compound & symmetry & method & remark & formation energy [eV per atom] \\
\hline
monoclinic intermetallic MnAu6Cd2 & C2/m, no. 12 & r2SCAN & not the ground state; doubtful: it includes the strain energy of another functional's geometry & -0.19 \\
tetragonal Be1 Ge1 Sb2 & I-42d, no. 122 & LDA & doubtful: it includes the strain energy of another functional's geometry & 0.07 \\
rhombohedral ordered Mg0.75Zn0.25CN2 & R-3m, no. 166 & HSE06 & - & -0.49 \\
AsSb4P & Cm & r²SCAN+D4 & doubtful: it includes the strain energy of another functional's geometry & 0.07 \\